Computed values

Crystal & Case & Method & Net spin on all the Al atoms [electrons] & Net spin on all the Ca atoms [electrons] & Net spin on all the N atoms [electrons] \\
\hline
AlN & complex formed by a vacancy on the nitrogen sublattice and calcium at the aluminum position, q = -1, S = 1/2, approximately C1 symmetry & r2SCAN on HSE06 geometries & 0.60 & 0.14 & 0.26 \\